{"formula": "tetragonal ScRh₂PtB", "sg": "P4/mmm", "xc": "rev-vdW-DF2", "bulk modulus K [GPa]": 208}
{"formula": "trigonal SnGe₈Si₃", "sg": "P3m1", "xc": "PET-OMAD-S (machine-learned potential)", "bulk modulus K [GPa]": 66}
{"formula": "SrMgPd6", "sg": "P4/mmm", "xc": "DFT (PBEsol)", "bulk modulus K [GPa]": 121}
{"formula": "monoclinic BeZnTeS", "sg": "Pm", "xc": "DFT (PBEsol)", "bulk modulus K [GPa]": 67}
{"formula": "tetragonal K₂Mg₂PSb", "sg": "P4mm", "xc": "DFT (PBEsol)", "bulk modulus K [GPa]": 28}
{"formula": "orthorhombic Sn₂GeSi", "sg": "Pmm2", "xc": "DFT (PBEsol)", "bulk modulus K [GPa]": 56}
{"formula": "orthorhombic Ba₂Zn₂Al", "sg": "Immm", "xc": "HSE06 hybrid DFT", "bulk modulus K [GPa]": 27}
{"formula": "TiAs2S6", "sg": "R3", "xc": "PET-OMAD-S+D3(BJ) (machine-learned potential)", "bulk modulus K [GPa]": 16}